Compound & Case & Functional & Remark & Maximum coverage before sites run out or added molecules gain over 0.5 eV less than the first [molecules per nm²] \\
\hline
a-SiO$_2$ with a surface OH coverage of 4.1 per nm² & inhibitor layer of trimethoxy(phenyl)silane (bound by SiPh(OMe)3 + H* → SiC8H11O2* + CH4O), 1.45 nm² cell & optB88-vdW//r2SCAN+rVV10 & r2SCAN+rVV10 missed its lab check on layers' densities and losses; one patch of a glass that a learned potential made; the slab has a lower form; this layer may not form & 2.1 \\